Compound	Symmetry	System	Method	Remark	E_surf [J/m^2]
CuO₂Rb	Cmcm	(100) face, 4.9 Å thick layer	GGA-PBEsol	-	0.19
TaWMo	Fmm2	(100) surface, 7.9 Å film	r2SCAN+rVV10	doubtful: it includes the strain energy of another functional's geometry	4.02